Simulation summary

CuRhAs₄ in P2/m, (110) facet
functional: r2SCAN+rVV10
specific surface energy: 0.77 J/m^2

BOF in P21/c, (100) surface
functional: r2SCAN+D4
specific surface energy: 0.09 J/m^2

Sr12O11 in P4/mmm, (001) surface, another cut
functional: r2SCAN+rVV10
specific surface energy: 0.70 J/m^2

BaAu in Pm-3m, (221) surface
functional: PBE
specific surface energy: 0.42 J/m^2

MoBS₃ in P3̄m1, (0001) facet
functional: r2SCAN+rVV10
specific surface energy: 0.13 J/m^2

B1 LuS, (100) facet
functional: r²SCAN
specific surface energy: 0.65 J/m^2

Ni₂KS₂ in I4/mmm, (101) facet
functional: PBE
specific surface energy: 0.33 J/m^2

Ni3GaTe2 in P63/mmc, (0001) surface, no spin
functional: r²SCAN
specific surface energy: 0.07 J/m^2

Ba12Ni7 in R-3m, (12-32) surface
functional: r²SCAN
specific surface energy: 0.26 J/m^2

Hf₂CS MAX phase, (0001) facet, another cut
functional: r²SCAN
specific surface energy: 2.16 J/m^2

GaIr₃ in I4/mmm, (213) facet
functional: r²SCAN
specific surface energy: 2.14 J/m^2

r-BN in R3m, (01-18) surface
functional: r2SCAN+D4
remark: may be polar
specific surface energy: 3.19 J/m^2

Ir₃KB₂ in P6/mmm, (213̄0) facet
functional: r²SCAN
specific surface energy: 1.80 J/m^2

TlAuAc in F4̄3m, (110) facet
functional: r²SCAN
specific surface energy: 0.75 J/m^2

Sc2O2S in P63/mmc, (0001) surface
functional: r²SCAN
specific surface energy: 0.98 J/m^2

Ni₃S₄ in P3̄m1, (0001) facet, no spin
functional: PBE
specific surface energy: 0.01 J/m^2

BiAuCa in F4̄3m, (110) facet
functional: r²SCAN
specific surface energy: 0.70 J/m^2

Rh₂CsSbAs in I4mm, (001) facet
functional: PBE
specific surface energy: 0.23 J/m^2

LiGaGe in P63mc, (0001) surface
functional: PBE
specific surface energy: 0.61 J/m^2

PbSc in Fm3̄m, (100) facet
functional: r2SCAN+rVV10
specific surface energy: 0.77 J/m^2

Hg₇Tl₂Te₁₀ in P4̄m2, (001) facet
functional: PBE
specific surface energy: 0.15 J/m^2

ZrGaS₂ in R3̄m, (0001) facet, another cut
functional: r2SCAN+rVV10
specific surface energy: 0.38 J/m^2

PtRhLa₂H in Amm2, (001) facet
functional: r2SCAN+rVV10
specific surface energy: 1.02 J/m^2

BaRuGe in Cmcm, (010) surface
functional: r²SCAN
specific surface energy: 0.11 J/m^2